Simulation summary

formula & case & method & remark & result \\
\hline
alpha-quartz silicon(IV) oxide & carbon-magnesium pair ($\mathrm{C_{O}}$–$\mathrm{Mg_{Si}}$), charge 0, spin 1, about C1 symmetry, nucleus: O with 2 Si at 1.61 to 1.62 Å, 3.09 Å from the atom with the most spin & PBEsol on HSE06 geometries & the ground state is unsure & ¹⁷O A$_{iso}$ -5.68 MHz; anisotropic part b of the ¹⁷O hyperfine interaction (A∥ = a$_{iso}$ + 2b) -1.10 MHz; eQV_zz/h at the ¹⁷O nucleus -5.19 MHz; N↑ − N↓ in the atom's Voronoi cell 0.019 electrons \\
m-hafnium(IV) oxide & carbon-silicon pair ($\mathrm{C_{O}}$–$\mathrm{Si_{Hf}}$), charge +3, spin 1/2, on the O site with 3 Hf at a mean 2.08 Å, about C1 symmetry, nucleus: O with 1 C at 1.33 Å and 2 Hf at 2.11 to 2.32 Å, 1.33 Å from the atom with the most spin & r2SCAN on HSE06 geometries & in a test radical the isotropic part was over 25% off the all-electron value & ¹⁷O A$_{iso}$ -26.1 MHz; anisotropic part b of the ¹⁷O hyperfine interaction (A∥ = a$_{iso}$ + 2b) -20.7 MHz \\